Relaxed structures from a DFT study of the step HfCl4 → HfCl3* + Cl* on Ru(0001), with a quarter layer of O in hcp hollows (2×2)

They can include metastable forms, forms that only their symmetry keeps from distorting, and reference structures, such as a clean host or a free molecule. Many lattices were held, and may come from another functional. Learned potentials proposed many of the starting structures, and made any amorphous part.

A slab (4 Cl, 1 Hf, 4 O and 64 Ru atoms), relaxed in r2SCAN+rVV10 with the first 32 atoms held:
73
Lattice="10.788 0 0 -5.394 9.3427 0 0 0 21" pbc="T T F"
Ru 0 1.557 4.75
Ru 2.697 1.557 4.75
Ru 5.394 1.557 4.75
Ru 8.091 1.557 4.75
Ru -1.348 3.893 4.75
Ru 1.349 3.893 4.75
Ru 4.046 3.893 4.75
Ru 6.743 3.893 4.75
Ru -2.697 6.229 4.75
Ru 0 6.229 4.75
Ru 2.697 6.229 4.75
Ru 5.394 6.229 4.75
Ru -4.045 8.564 4.75
Ru -1.348 8.564 4.75
Ru 1.349 8.564 4.75
Ru 4.046 8.564 4.75
Ru 1.349 0.779 6.876
Ru 4.045 0.779 6.876
Ru 6.743 0.779 6.876
Ru 9.44 0.779 6.876
Ru 0 3.114 6.876
Ru 2.697 3.114 6.876
Ru 5.394 3.114 6.876
Ru 8.091 3.114 6.876
Ru -1.348 5.45 6.876
Ru 1.349 5.45 6.876
Ru 4.046 5.45 6.876
Ru 6.743 5.45 6.876
Ru -2.697 7.786 6.876
Ru 0 7.786 6.876
Ru 2.697 7.786 6.876
Ru 5.394 7.786 6.876
Ru 2.701 1.53 9.023
Ru 8.092 1.532 9.041
Ru 0.004 1.555 8.974
Ru 5.401 1.553 8.972
Ru -1.323 3.887 8.99
Ru 1.33 3.909 9.035
Ru 4.068 3.909 9.039
Ru 6.724 3.891 8.989
Ru -2.693 6.242 8.973
Ru 0.016 6.212 9.017
Ru 2.7 6.212 8.97
Ru 5.386 6.214 9.019
Ru -4.045 8.574 8.987
Ru -1.344 8.577 8.983
Ru 1.366 8.559 9.043
Ru 4.033 8.556 9.04
Ru 8.094 3.149 11.02
Ru -2.694 7.847 10.994
Ru 1.409 0.746 11.14
Ru 6.851 0.713 11.111
Ru 9.337 0.716 11.106
Ru 3.987 0.751 11.142
Ru 2.698 3.111 11.062
Ru -0.007 3.198 11.091
Ru 5.401 3.199 11.089
Ru -1.356 5.408 11.055
Ru 1.265 5.384 11.114
Ru 4.135 5.381 11.116
Ru 6.759 5.412 11.052
Ru -0.056 7.75 11.084
Ru 5.453 7.754 11.086
Ru 2.698 7.851 11.117
O -0.101 1.569 12.229
O 5.503 1.566 12.226
O 2.701 6.203 12.241
O -2.695 4.95 12.745
Cl 2.706 1.694 13.078
Hf -2.697 6.733 13.5
Cl -0.336 7.581 13.546
Cl 5.729 7.583 13.547
Cl -2.698 6.583 15.845

A slab (4 Cl, 1 Hf, 4 O and 64 Ru atoms), relaxed in rev-vdW-DF2 with the first 32 atoms held:
73
Lattice="10.788 0 0 -5.394 9.3427 0 0 0 21" pbc="T T F"
Ru 0 1.557 4.75
Ru 2.697 1.557 4.75
Ru 5.394 1.557 4.75
Ru 8.091 1.557 4.75
Ru -1.348 3.893 4.75
Ru 1.349 3.893 4.75
Ru 4.046 3.893 4.75
Ru 6.743 3.893 4.75
Ru -2.697 6.229 4.75
Ru 0 6.229 4.75
Ru 2.697 6.229 4.75
Ru 5.394 6.229 4.75
Ru -4.045 8.564 4.75
Ru -1.348 8.564 4.75
Ru 1.349 8.564 4.75
Ru 4.046 8.564 4.75
Ru 1.349 0.779 6.876
Ru 4.045 0.779 6.876
Ru 6.743 0.779 6.876
Ru 9.44 0.779 6.876
Ru 0 3.114 6.876
Ru 2.697 3.114 6.876
Ru 5.394 3.114 6.876
Ru 8.091 3.114 6.876
Ru -1.348 5.45 6.876
Ru 1.349 5.45 6.876
Ru 4.046 5.45 6.876
Ru 6.743 5.45 6.876
Ru -2.697 7.786 6.876
Ru 0 7.786 6.876
Ru 2.697 7.786 6.876
Ru 5.394 7.786 6.876
Ru 2.701 1.533 9.028
Ru 8.091 1.536 9.047
Ru 0.004 1.555 8.983
Ru 5.4 1.553 8.981
Ru -1.325 3.887 8.996
Ru 1.33 3.908 9.038
Ru 4.067 3.908 9.041
Ru 6.726 3.89 8.994
Ru -2.693 6.242 8.98
Ru 0.016 6.215 9.023
Ru 2.7 6.214 8.977
Ru 5.385 6.217 9.024
Ru -4.044 8.574 8.996
Ru -1.345 8.577 8.992
Ru 1.365 8.56 9.047
Ru 4.034 8.557 9.045
Ru 8.094 3.152 11.042
Ru -2.694 7.841 11.013
Ru 6.848 0.719 11.123
Ru 9.341 0.723 11.118
Ru 2.697 3.115 11.076
Ru -0.006 3.195 11.104
Ru 5.398 3.196 11.101
Ru -1.354 5.415 11.065
Ru 1.274 5.389 11.124
Ru 4.125 5.386 11.125
Ru 6.757 5.419 11.061
Ru -0.053 7.753 11.1
Ru 2.698 7.85 11.129
Ru 5.45 7.756 11.102
Ru 1.405 0.747 11.153
Ru 3.992 0.753 11.156
O -0.103 1.571 12.262
O 5.506 1.569 12.26
O 2.701 6.209 12.277
O -2.697 4.895 12.738
Cl 2.704 1.699 13.085
Hf -2.699 6.691 13.51
Cl -0.344 7.573 13.558
Cl 5.736 7.576 13.559
Cl -2.698 6.518 15.861

A slab (4 Cl, 1 Hf, 4 O and 64 Ru atoms), relaxed in PBEsol with the first 32 atoms held:
73
Lattice="10.788 0 0 -5.394 9.3427 0 0 0 21" pbc="T T F"
Ru 0 1.557 4.75
Ru 2.697 1.557 4.75
Ru 5.394 1.557 4.75
Ru 8.091 1.557 4.75
Ru -1.348 3.893 4.75
Ru 1.349 3.893 4.75
Ru 4.046 3.893 4.75
Ru 6.743 3.893 4.75
Ru -2.697 6.229 4.75
Ru 0 6.229 4.75
Ru 2.697 6.229 4.75
Ru 5.394 6.229 4.75
Ru -4.045 8.564 4.75
Ru -1.348 8.564 4.75
Ru 1.349 8.564 4.75
Ru 4.046 8.564 4.75
Ru 1.349 0.779 6.876
Ru 4.045 0.779 6.876
Ru 6.743 0.779 6.876
Ru 9.44 0.779 6.876
Ru 0 3.114 6.876
Ru 2.697 3.114 6.876
Ru 5.394 3.114 6.876
Ru 8.091 3.114 6.876
Ru -1.348 5.45 6.876
Ru 1.349 5.45 6.876
Ru 4.046 5.45 6.876
Ru 6.743 5.45 6.876
Ru -2.697 7.786 6.876
Ru 0 7.786 6.876
Ru 2.697 7.786 6.876
Ru 5.394 7.786 6.876
Ru 2.701 1.53 8.998
Ru 8.091 1.535 9.019
Ru 0.003 1.555 8.959
Ru 5.4 1.553 8.957
Ru -1.324 3.887 8.968
Ru 1.329 3.909 9.01
Ru 4.069 3.909 9.012
Ru 6.725 3.89 8.967
Ru -2.693 6.243 8.955
Ru 0.016 6.215 8.996
Ru 2.7 6.214 8.955
Ru 5.385 6.216 8.998
Ru -4.044 8.574 8.97
Ru -1.344 8.577 8.968
Ru 1.364 8.561 9.021
Ru 4.036 8.558 9.02
Ru 2.697 3.114 11.024
Ru 8.094 3.163 10.994
Ru -1.354 5.409 11.016
Ru 6.756 5.412 11.014
Ru -2.695 7.844 10.968
Ru 1.405 0.749 11.101
Ru 6.848 0.721 11.074
Ru 9.34 0.724 11.069
Ru 3.99 0.755 11.104
Ru -0.004 3.197 11.053
Ru 5.397 3.197 11.051
Ru 1.275 5.388 11.072
Ru 4.122 5.387 11.073
Ru -0.057 7.751 11.055
Ru 5.454 7.753 11.057
Ru 2.698 7.855 11.08
O -0.098 1.572 12.185
O 5.5 1.571 12.182
O 2.699 6.212 12.196
O -2.697 4.864 12.648
Cl 2.704 1.692 12.981
Hf -2.699 6.664 13.417
Cl -0.363 7.55 13.474
Cl 5.754 7.555 13.475
Cl -2.7 6.51 15.758
